crystal	symmetry	theory	remark	result
rhombohedral Ac₂NiCoO₆	#148	HSE06	-	theoretical minimum direct band gap 1.76 eV; theoretical band gap including spin-orbit coupling 0.76 eV
monoclinic RbAuSeS₂	#15	HSE06	-	theoretical minimum direct band gap 2.55 eV; theoretical band gap including spin-orbit coupling 2.33 eV; theoretical direct band gap with SOC 2.52 eV
monoclinic CuC₁₀N₃H₉Cl₂	#5	HSE06	-	theoretical minimum direct band gap 2.40 eV
tetragonal Tl₄HgI₆	#128	r²SCAN+rVV10	-	theoretical minimum direct band gap 1.31 eV; theoretical band gap including spin-orbit coupling 1.22 eV
trigonal KVTeO₆	#163	HSE06	-	theoretical minimum direct band gap 3.19 eV; theoretical band gap including spin-orbit coupling 3.02 eV; theoretical direct band gap with SOC 3.18 eV
monoclinic CaMn₃(P₂O₇)₂	#14	HSE06	-	theoretical minimum direct band gap 5.42 eV
monoclinic Pr₃Si₂S₈Br	#15	HSE06	4f levels left out	theoretical minimum direct band gap 3.70 eV
triclinic CaSi₂B₂O₈	#2	GW (G0W0@r²SCAN)	-	theoretical minimum direct band gap 10.16 eV; Z_VBM 0.82; quasiparticle weight at the conduction band minimum 0.86